Computed values

r2SCAN gives SiC (#186) (4H polytype, in tension along [10-11], other stresses relaxed) a length of the most stretched Si–C bond at 0% tensile strain of 1.888 Å, a length of the most stretched Si–C bond at 1% tensile strain of 1.897 Å, a length of the most stretched Si–C bond at 2.5% tensile strain of 1.912 Å, a length of the most stretched Si–C bond at 5% tensile strain of 1.940 Å, a length of the most stretched Si–C bond at 7.5% tensile strain of 1.971 Å and a length of the most stretched Si–C bond at 10% tensile strain of 2.007 Å.